Computed values

r2SCAN+rVV10 gives the reaction SiHCl(g) → SiHCl* (addition to dangling bonds; the Si atom bridges the two sites) at the two atoms of the upper terrace's last dimer (bare Si and bare Si) on otherwise H-terminated Si(001)-(2×1) with rebonded SB steps (periodic surface cell, 4.73 nm²) a ZPE contribution to the overall reaction energy, from the separated reactants to the product of 0.10 eV.